Relaxed structures from a DFT study of O on C's site at the perfect screw dislocation in SiC (F-43m)

They can include metastable forms and reference structures, such as a clean host or a free molecule. Learned potentials proposed many of the starting structures, and made any amorphous part.

The defect in the dipole's cell (C287OSi288), relaxed in r2SCAN:
576
Lattice="16.3671 -15.1168 1.5399 15.8743 15.1168 -1.5401 0 0 12.3218" pbc="T T T"
Si 23.153 7.867 -0.745
C 10.638 7.196 -0.577
C 21.36 7.272 -0.589
Si 10.641 5.309 -0.523
Si 12.421 7.832 -0.467
Si 19.551 10.425 -0.459
C 14.235 4.707 -0.383
C 19.583 4.754 -0.436
Si 16.01 5.356 -0.376
C 16.001 7.243 -0.41
Si 17.779 7.89 -0.438
C 12.418 9.717 -0.441
C 17.771 9.779 -0.397
Si 14.192 10.365 -0.367
Si 14.263 2.821 -0.273
C 14.173 12.251 -0.256
Si 15.936 12.91 -0.223
C 10.923 -0.393 0.048
Si 26.002 0.238 -0.013
Si 31.334 0.305 0.015
C 15.877 14.795 -0.029
Si 4.422 0.369 0.068
Si 23.066 0.445 0.125
C 19.771 -2.811 0.31
Si 10.877 -2.282 0.296
C 4.373 2.249 0.297
Si 27.681 2.782 0.339
Si 21.546 -2.151 0.361
C 9.128 -2.992 0.523
C 25.911 2.128 0.45
Si 6.146 2.869 0.503
Si 9.095 -4.82 0.602
C 6.142 4.755 0.581
C 23.403 -5.345 0.664
Si 24.06 5.346 0.702
C 24.065 7.233 0.742
C 7.284 -5.364 0.842
Si 7.937 5.34 0.813
C 7.943 7.227 0.768
Si 25.194 -4.749 0.912
C 22.255 4.797 0.936
Si 9.739 7.822 0.926
C 25.189 -2.867 0.989
Si 22.257 2.938 1.03
Si 20.463 7.908 0.989
C 20.46 9.799 1.035
Si 5.422 -2.137 1.145
C 8.271 -0.462 1.121
C 9.805 2.144 1.074
C 11.551 4.684 1.063
Si 13.331 5.326 1.131
Si 18.685 5.381 1.112
C 13.322 7.213 1.091
C 18.68 7.269 1.085
Si 15.101 7.859 1.13
Si 11.521 10.337 1.09
C 3.65 -2.799 1.202
Si 26.959 -2.256 1.221
C 20.495 2.248 1.225
Si 11.576 2.795 1.176
C 16.909 4.735 1.173
C 15.091 9.746 1.165
Si 16.866 10.397 1.168
C 15.164 2.193 1.305
Si 16.931 2.848 1.281
C 16.838 12.283 1.282
C 26.911 -0.377 1.505
C 18.745 -0.292 1.536
Si 1.75 0.339 1.548
Si 9.948 0.266 1.461
Si 15.224 0.306 1.507
Si 20.486 0.353 1.456
C 13.472 -0.352 1.554
C 5.318 -0.256 1.576
Si 28.673 0.276 1.565
C 15.406 -12.925 1.748
Si 13.519 -2.237 1.746
Si 17.173 -12.268 1.771
C 17.081 -2.834 1.766
Si 18.847 -2.175 1.78
C 28.609 2.162 1.817
Si 3.474 2.875 1.84
C 17.153 -10.381 1.878
Si 13.574 -9.795 1.919
Si 18.929 -9.734 1.94
Si 15.345 -7.259 1.919
C 15.336 -5.372 1.882
Si 17.111 -4.72 1.879
C 11.755 -2.89 1.851
C 11.794 -10.441 1.987
C 13.567 -7.907 1.956
C 18.925 -7.846 1.966
C 20.707 -5.316 2.014
Si 11.764 -4.775 1.958
C 22.505 -2.785 2.04
Si 8.181 -2.25 2.01
Si 9.984 -7.288 2.123
Si 20.709 -7.206 2.062
C 9.986 -5.409 2.122
Si 22.499 -4.689 2.138
Si 6.998 0.444 2.106
C 7.052 2.308 2.096
Si 24.978 2.821 2.122
C 24.981 4.708 2.172
Si 23.155 7.881 2.336
Si 6.378 -4.696 2.445
C 8.858 4.696 2.427
C 26.113 -5.424 2.465
C 6.386 -2.794 2.539
Si 24.306 -2.243 2.543
Si 23.058 0.504 2.53
Si 8.859 2.804 2.493
Si 21.357 5.407 2.512
C 10.641 7.197 2.51
C 21.36 7.287 2.499
C 23.177 2.368 2.551
C 19.579 4.763 2.647
Si 10.646 5.311 2.561
Si 12.423 7.832 2.615
Si 17.779 7.888 2.642
C 12.419 9.717 2.643
Si 19.549 10.42 2.622
C 27.886 -2.898 2.739
C 14.231 4.702 2.698
Si 16.008 5.353 2.704
C 15.999 7.24 2.67
C 17.77 9.775 2.682
Si 14.193 10.365 2.715
Si 2.729 -2.175 2.807
Si 29.646 -2.239 2.844
C 12.481 2.16 2.781
C 17.826 2.227 2.843
Si 14.256 2.814 2.809
Si 19.592 2.878 2.756
C 14.172 12.252 2.828
Si 15.935 12.91 2.861
C 29.612 -0.354 3.046
C 21.402 -0.254 3.041
Si 12.535 0.278 3.045
Si 17.861 0.34 3.038
C 10.732 -0.376 3.133
C 2.63 -0.292 3.056
C 16.118 -0.322 3.076
Si 26.073 0.269 3.133
Si 31.354 0.306 3.086
Si 4.365 0.36 3.14
C 15.875 14.796 3.061
C 18.075 -12.891 3.289
Si 14.503 -12.301 3.325
C 14.418 -2.867 3.303
Si 16.179 -2.207 3.27
C 14.479 -10.412 3.433
Si 16.255 -9.762 3.428
C 18.015 -5.338 3.447
Si 14.439 -4.752 3.414
C 19.767 -2.798 3.386
Si 10.835 -2.252 3.376
Si 21.537 -2.128 3.435
C 24.38 -0.448 3.435
C 4.371 2.251 3.378
Si 27.701 2.796 3.419
C 19.827 -10.357 3.487
C 16.246 -7.874 3.46
Si 12.671 -7.284 3.514
Si 18.025 -7.226 3.488
C 12.667 -5.401 3.484
Si 19.795 -4.69 3.506
C 25.931 2.147 3.529
Si 10.895 -9.804 3.572
Si 21.607 -9.726 3.626
C 10.891 -7.922 3.619
C 21.607 -7.845 3.635
C 9.046 -2.82 3.6
Si 6.136 2.924 3.594
C 23.406 -5.362 3.74
Si 9.066 -4.743 3.68
C 6.138 4.784 3.669
Si 23.4 -7.247 3.791
Si 24.053 5.348 3.78
C 24.062 7.235 3.821
C 7.28 -5.343 3.924
Si 7.941 5.345 3.895
C 7.944 7.232 3.85
Si 25.218 -4.819 3.971
C 25.251 -2.987 4.038
C 22.251 4.784 4.023
Si 9.74 7.823 4.018
Si 22.26 2.906 4.101
C 11.546 4.673 4.147
Si 20.458 7.909 4.074
C 20.453 9.793 4.12
Si 5.424 -2.158 4.223
C 9.785 2.117 4.177
Si 13.329 5.32 4.214
Si 18.682 5.383 4.195
C 13.322 7.209 4.173
C 18.677 7.269 4.168
Si 15.101 7.858 4.211
C 15.093 9.745 4.246
Si 11.523 10.333 4.177
Si 16.869 10.397 4.249
C 3.65 -2.809 4.28
Si 27.001 -2.284 4.285
C 20.488 2.258 4.301
Si 11.566 2.78 4.266
C 16.907 4.736 4.256
C 15.163 2.193 4.385
Si 16.929 2.85 4.362
C 16.843 12.285 4.362
Si 20.503 0.372 4.521
C 13.47 -0.355 4.606
C 27.042 -0.396 4.551
C 5.259 -0.29 4.634
C 18.753 -0.284 4.611
Si 1.753 0.339 4.642
Si 15.219 0.305 4.573
Si 28.741 0.275 4.631
Si 6.979 0.418 4.623
Si 9.901 0.241 4.72
C 15.414 -12.923 4.828
C 17.083 -2.832 4.849
Si 13.514 -2.24 4.816
Si 17.178 -12.267 4.851
C 11.751 -2.895 4.91
Si 18.846 -2.168 4.858
C 28.623 2.16 4.893
Si 3.474 2.876 4.924
C 17.155 -10.381 4.958
Si 13.579 -9.79 5
Si 18.93 -9.735 5.02
C 13.57 -7.903 5.038
C 18.924 -7.849 5.045
Si 15.347 -7.256 5.001
C 15.337 -5.369 4.965
Si 11.763 -4.778 5.027
Si 17.112 -4.719 4.961
C 11.8 -10.432 5.069
Si 20.706 -7.215 5.139
C 20.7 -5.328 5.089
C 22.485 -2.824 5.095
C 24.374 -0.467 5.13
Si 9.982 -7.288 5.186
C 9.983 -5.408 5.172
Si 22.487 -4.712 5.207
C 7.042 2.241 5.155
Si 24.957 2.8 5.175
C 24.967 4.693 5.247
Si 8.175 -2.301 5.268
Si 24.29 -2.303 5.439
Si 23.152 7.872 5.419
Si 6.367 -4.708 5.535
C 8.849 4.692 5.507
C 26.111 -5.417 5.56
C 6.367 -2.821 5.643
C 8.264 -0.471 5.608
C 23.154 2.261 5.593
Si 8.839 2.798 5.572
Si 10.642 5.307 5.642
Si 21.354 5.404 5.587
C 10.64 7.193 5.592
C 21.358 7.281 5.581
C 19.578 4.763 5.73
Si 12.424 7.829 5.697
Si 17.78 7.891 5.725
C 12.42 9.714 5.724
Si 19.551 10.426 5.704
C 27.882 -2.9 5.831
Si 19.592 2.879 5.833
C 14.236 4.707 5.781
Si 16.01 5.356 5.787
C 16.001 7.243 5.753
C 17.771 9.779 5.765
Si 14.195 10.363 5.796
Si 2.735 -2.17 5.888
Si 29.644 -2.243 5.931
C 12.499 2.163 5.864
C 17.827 2.227 5.926
Si 14.263 2.821 5.89
C 14.175 12.249 5.908
Si 15.937 12.908 5.94
Si 26.02 0.239 6.027
C 29.597 -0.358 6.147
C 2.662 -0.286 6.144
C 21.346 -0.294 6.09
Si 12.617 0.278 6.125
Si 17.862 0.341 6.115
Si 23.057 0.435 6.058
C 15.878 14.794 6.138
C 10.923 -0.393 6.21
C 16.109 -0.32 6.159
Si 31.346 0.305 6.18
Si 4.423 0.37 6.231
C 18.075 -12.89 6.373
Si 14.512 -12.297 6.405
C 14.411 -2.862 6.384
Si 16.176 -2.206 6.351
C 14.483 -10.411 6.513
Si 16.257 -9.761 6.508
C 16.247 -7.875 6.541
C 18.016 -5.341 6.527
Si 14.435 -4.749 6.495
C 19.767 -2.811 6.466
Si 10.877 -2.281 6.458
Si 21.531 -2.152 6.497
C 4.374 2.25 6.459
Si 27.687 2.777 6.484
C 19.828 -10.355 6.57
Si 10.886 -9.806 6.65
Si 12.666 -7.282 6.594
Si 18.025 -7.228 6.569
C 12.658 -5.395 6.565
Si 19.795 -4.698 6.585
C 25.901 2.113 6.575
Si 21.607 -9.718 6.717
C 10.881 -7.914 6.698
C 21.608 -7.836 6.719
C 9.128 -2.991 6.686
Si 6.147 2.87 6.665
C 6.143 4.758 6.743
C 23.403 -5.347 6.818
Si 9.095 -4.818 6.764
Si 23.402 -7.24 6.873
Si 24.062 5.344 6.859
C 7.942 7.234 6.929
C 24.064 7.23 6.904
C 7.284 -5.361 7.005
Si 25.196 -4.765 7.042
Si 7.938 5.343 6.975
C 25.188 -2.853 7.085
C 22.261 4.779 7.094
Si 9.735 7.836 7.088
C 9.805 2.145 7.236
Si 22.263 2.919 7.163
C 11.552 4.685 7.227
C 18.679 7.271 7.249
Si 20.462 7.909 7.155
C 20.46 9.799 7.2
Si 11.52 10.343 7.249
Si 5.423 -2.136 7.307
C 8.271 -0.461 7.283
Si 11.576 2.796 7.339
C 16.908 4.737 7.337
Si 13.332 5.326 7.294
Si 18.684 5.383 7.278
C 13.322 7.213 7.255
Si 15.101 7.859 7.293
C 15.091 9.746 7.329
Si 16.866 10.396 7.331
C 3.651 -2.799 7.364
Si 26.974 -2.263 7.359
C 20.498 2.249 7.378
Si 16.931 2.85 7.447
C 16.838 12.283 7.445
C 15.165 2.193 7.469
C 26.863 -0.386 7.619
Si 9.947 0.266 7.623
Si 20.484 0.359 7.599
C 13.473 -0.352 7.719
C 5.318 -0.255 7.739
C 18.756 -0.294 7.702
Si 1.751 0.339 7.713
Si 15.224 0.307 7.675
Si 28.664 0.272 7.704
C 15.411 -12.924 7.911
Si 17.177 -12.267 7.934
C 17.087 -2.834 7.928
Si 13.519 -2.237 7.909
Si 18.854 -2.178 7.945
C 17.155 -10.379 8.04
C 15.337 -5.372 8.043
Si 17.113 -4.721 8.041
C 11.755 -2.89 8.014
C 28.598 2.152 7.97
Si 3.475 2.877 8.002
C 11.791 -10.446 8.143
Si 13.574 -9.797 8.077
Si 18.931 -9.732 8.101
C 13.566 -7.909 8.116
C 18.928 -7.843 8.127
Si 15.346 -7.259 8.08
Si 11.764 -4.775 8.12
Si 20.711 -7.205 8.222
C 20.711 -5.31 8.172
C 22.522 -2.773 8.193
Si 8.181 -2.25 8.172
Si 24.983 2.8 8.247
Si 9.984 -7.289 8.284
C 9.986 -5.41 8.284
Si 22.504 -4.698 8.297
Si 6.998 0.446 8.267
C 7.053 2.31 8.257
C 24.978 4.686 8.326
Si 23.088 0.443 8.458
Si 23.156 7.875 8.498
C 26.101 -5.393 8.622
Si 6.377 -4.696 8.608
Si 24.317 -2.318 8.605
C 8.858 4.701 8.588
C 6.386 -2.794 8.702
C 23.197 2.269 8.668
Si 8.859 2.807 8.655
Si 10.644 5.319 8.721
Si 21.363 5.389 8.673
C 10.636 7.211 8.67
C 21.363 7.274 8.66
C 19.583 4.758 8.808
C 15.999 7.241 8.833
Si 12.421 7.838 8.776
Si 17.778 7.888 8.805
C 12.413 9.724 8.804
C 17.769 9.775 8.845
Si 19.549 10.42 8.784
C 27.875 -2.891 8.896
O 24.46 -0.53 8.918
C 12.481 2.16 8.943
Si 19.601 2.873 8.919
C 14.231 4.702 8.861
Si 16.008 5.354 8.867
Si 14.19 10.368 8.876
Si 2.729 -2.175 8.97
Si 29.64 -2.24 9.004
C 17.834 2.225 9.005
Si 14.256 2.814 8.972
C 14.165 12.255 8.988
Si 15.93 12.91 9.022
C 29.583 -0.355 9.202
C 2.63 -0.292 9.219
C 16.13 -0.322 9.24
C 21.501 -0.264 9.175
Si 12.534 0.278 9.207
Si 17.878 0.339 9.209
Si 31.339 0.305 9.247
C 15.865 14.796 9.219
C 10.731 -0.377 9.295
Si 26.06 0.243 9.271
Si 4.365 0.36 9.303
Si 16.185 -2.208 9.434
C 18.075 -12.891 9.452
Si 14.499 -12.305 9.484
C 14.422 -2.867 9.464
C 19.787 -2.796 9.546
Si 10.835 -2.253 9.538
C 4.371 2.252 9.54
C 14.474 -10.417 9.594
C 19.828 -10.355 9.649
Si 16.253 -9.763 9.589
C 16.246 -7.875 9.621
C 12.666 -5.404 9.645
C 18.021 -5.336 9.608
Si 14.44 -4.753 9.575
Si 21.566 -2.142 9.619
Si 27.683 2.769 9.576
Si 10.891 -9.815 9.73
Si 12.669 -7.289 9.674
Si 18.026 -7.226 9.65
Si 19.803 -4.689 9.672
C 25.886 2.092 9.671
Si 21.608 -9.722 9.788
C 10.889 -7.932 9.779
C 21.61 -7.839 9.796
Si 9.065 -4.746 9.841
C 9.046 -2.822 9.761
Si 6.136 2.926 9.755
C 6.139 4.787 9.83
C 23.406 -5.347 9.902
Si 24.058 5.329 9.943
Si 23.402 -7.238 9.954
C 7.943 7.24 10.011
C 24.063 7.221 9.98
C 7.28 -5.348 10.086
Si 25.203 -4.768 10.132
Si 7.941 5.351 10.056
C 25.209 -2.892 10.174
C 22.266 4.74 10.172
Si 9.733 7.845 10.174
Si 20.459 7.904 10.232
C 9.785 2.118 10.337
Si 22.275 2.849 10.276
C 11.545 4.676 10.305
C 13.32 7.211 10.332
C 18.678 7.266 10.328
C 20.453 9.79 10.28
Si 11.515 10.347 10.338
C 3.65 -2.809 10.442
Si 26.987 -2.269 10.447
Si 5.423 -2.158 10.385
Si 11.565 2.782 10.425
C 16.908 4.735 10.416
Si 13.328 5.322 10.374
Si 18.684 5.379 10.356
Si 15.1 7.859 10.371
C 15.091 9.747 10.406
Si 16.867 10.398 10.41
C 15.166 2.192 10.545
C 20.501 2.239 10.456
Si 16.933 2.848 10.524
C 16.841 12.286 10.522
C 26.974 -0.398 10.714
Si 15.223 0.305 10.734
Si 20.573 0.362 10.691
C 13.472 -0.355 10.765
C 5.259 -0.29 10.795
C 18.798 -0.286 10.767
Si 1.748 0.339 10.802
Si 28.701 0.271 10.79
Si 6.979 0.418 10.784
Si 9.9 0.241 10.881
C 15.406 -12.926 10.989
Si 17.174 -12.269 11.012
C 17.093 -2.831 11.009
Si 13.515 -2.241 10.976
Si 18.864 -2.17 11.026
C 17.153 -10.382 11.119
C 15.338 -5.371 11.125
Si 17.115 -4.719 11.123
C 11.751 -2.897 11.07
C 28.605 2.154 11.055
Si 3.473 2.875 11.085
C 11.785 -10.454 11.229
Si 13.57 -9.801 11.161
Si 18.93 -9.735 11.181
C 13.564 -7.911 11.199
C 18.925 -7.848 11.207
Si 15.345 -7.26 11.162
Si 11.762 -4.781 11.187
Si 9.981 -7.295 11.347
Si 20.708 -7.21 11.303
C 9.982 -5.413 11.332
C 20.706 -5.323 11.253
C 22.497 -2.806 11.266
C 7.042 2.241 11.315
Si 22.495 -4.694 11.379
Si 8.174 -2.302 11.428
Si 24.94 2.768 11.377
C 24.967 4.676 11.411
C 26.096 -5.383 11.718
Si 6.367 -4.711 11.696
Si 24.294 -2.217 11.674
Si 8.839 2.799 11.732
C 8.849 4.692 11.666
Si 21.361 5.391 11.741
C 6.367 -2.822 11.803
C 8.263 -0.471 11.768
C 24.43 -0.454 11.829
C 23.146 2.249 11.803
C 27.866 -2.89 11.993
Si 2.733 -2.17 12.048
C 12.499 2.163 12.022
Si 19.601 2.868 11.996
Si 29.632 -2.239 12.093
C 17.831 2.223 12.083
C 29.579 -0.355 12.304
C 2.66 -0.286 12.302
C 16.117 -0.321 12.312
C 21.37 -0.303 12.283
Si 12.617 0.278 12.283
Si 17.877 0.337 12.271
C 18.072 -12.892 12.533
C 14.412 -2.863 12.542
Si 16.179 -2.207 12.509
Si 14.5 -12.302 12.566
C 14.477 -10.416 12.674
C 19.827 -10.356 12.73
Si 16.253 -9.764 12.669
C 16.245 -7.877 12.701
Si 18.024 -7.228 12.73
C 12.658 -5.398 12.725
C 18.016 -5.342 12.689
Si 14.435 -4.75 12.655
Si 10.881 -9.816 12.816
Si 12.664 -7.286 12.756
Si 19.796 -4.696 12.75
Si 21.606 -9.718 12.878
C 10.879 -7.921 12.859
C 21.608 -7.836 12.881
Si 23.401 -7.234 13.037
